TaRh4Pt2 [P1]; DFT-r2SCAN; first-neighbor distance r(Ta–Rh) 2.66 angstrom; first-neighbor distance r(Rh–Pt) 2.67 angstrom; dNN(Rh–Rh) 2.67 angstrom
langasite-type Ba3Ga3NbSi2O14; DFT-r2SCAN; first-neighbor distance r(Si–O) 1.59 angstrom; first-neighbor distance r(Ga–O) 1.82 angstrom; first-neighbor distance r(Nb–O) 1.99 angstrom; first-neighbor distance r(Ba–O) 2.69 angstrom
BaSrLa2Se4 [P2/m]; r²SCAN+rVV10; first-neighbor distance r(La–Se) 3.03 angstrom; first-neighbor distance r(Sr–Se) 3.14 angstrom; first-neighbor distance r(Ba–Se) 3.20 angstrom
CoRhPt2 [P4mm]; DFT-r2SCAN; first-neighbor distance r(Co–Rh) 2.56 angstrom; first-neighbor distance r(Co–Pt) 2.62 angstrom; dNN(Pt–Pt) 2.72 angstrom
MgTi2Sn [P4/mmm]; DFT-r2SCAN; first-neighbor distance r(Mg–Sn) 2.95 angstrom; dNN(Ti–Ti) 2.95 angstrom
SrGaN [P4/nmm]; DFT-r2SCAN; first-neighbor distance r(Ga–N) 1.84 angstrom; first-neighbor distance r(Sr–N) 2.62 angstrom
Ti3MnN [Cmcm]; DFT-r2SCAN; first-neighbor distance r(Ti–N) 2.06 angstrom; first-neighbor distance r(Ti–Mn) 2.68 angstrom
Cs2BeF4 [Pnma]; DFT-r2SCAN; first-neighbor distance r(Be–F) 1.55 angstrom; first-neighbor distance r(Cs–F) 2.97 angstrom
La2MnRhO6 [C2/m]; r²SCAN+U; first-neighbor distance r(Mn–O) 1.93 angstrom; first-neighbor distance r(Rh–O) 2.04 angstrom; first-neighbor distance r(La–O) 2.35 angstrom
Ba2Pt5Ge4 [Cmce]; DFT-r2SCAN; first-neighbor distance r(Pt–Ge) 2.47 angstrom; first-neighbor distance r(Ba–Pt) 3.35 angstrom
Mo2RhIr5 [Amm2]; DFT-r2SCAN; dNN(Ir–Ir) 2.70 angstrom; first-neighbor distance r(Mo–Ir) 2.70 angstrom; first-neighbor distance r(Mo–Rh) 2.70 angstrom; first-neighbor distance r(Rh–Ir) 2.70 angstrom
ZrNi4 [C2/m]; DFT-r2SCAN; dNN(Ni–Ni) 2.34 angstrom; first-neighbor distance r(Zr–Ni) 2.71 angstrom